Calculated properties

formula	space group	case	theory	remark	result
AgPbSeF	P4/nmm	(001) biaxial strain, ε = -1%	PBEsol	-	energy relative to the unstrained cell 1.040 meV/atom; mean in-plane stress, positive in tension -0.866 GPa
Ta3Si4	I4/mmm	-	r²SCAN	-	density of states within about 0.2 eV of the Fermi level 0.386 states/eV per atom
zinc-blende BeSe	F-43m	-	r²SCAN	-	volume 17.2 Å³/atom
SnGeSi	P3m1	-1% biaxial strain in the (0001) plane	GFN1-xTB (tight binding)	without LO-TO splitting	highest zone-center phonon frequency 441 cm-1